## Au (Fm-3m), (111) surface, 11.8 Å film
PBE+D4 results
DOS within ~0.2 eV of E_F: 0.305 states/eV per atom

## monoclinic TaPtAs₂Br₂ (Pm), sheet, 1 layer
PBE+D3(BJ) results
DOS within ~0.2 eV of E_F: 0.493 states/eV per atom

## YMnAl, (100) film, about 10 Å thick (on the ordered crystal's own axes), with As for the outermost Al
r2SCAN results
DOS within ~0.2 eV of E_F: 0.634 states/eV per atom
spin polarization P close to the Fermi level: -9.38 %
highest spin magnetic moment among all atomic sites: 3.950 μ_B

## silver, (001) film, about 8 Å thick
WC results
DOS within ~0.2 eV of E_F: 0.287 states/eV per atom

## LiFeAs (P4/nmm), (100) surface, 3.8 Å film
PBE results
DOS within ~0.2 eV of E_F: 0.545 states/eV per atom
spin polarization P close to the Fermi level: 24.14 %
highest spin magnetic moment among all atomic sites: 2.089 μ_B

## monoclinic Ni₃Sn₄(110) slab (C2/m), 7.8 Å film
PBEsol results
DOS within ~0.2 eV of E_F: 0.675 states/eV per atom

## rhombohedral MnCu(101̄0) slab (R3̄m), 4.2 Å film
rev-vdW-DF2 results
remark: doubtful
DOS within ~0.2 eV of E_F: 1.333 states/eV per atom

## tetragonal CsMn₂P₂(101) slab (I4/mmm), 3.6 Å film
PBEsol results
remark: doubtful
DOS within ~0.2 eV of E_F: 0.356 states/eV per atom
spin polarization P close to the Fermi level: -42.46 %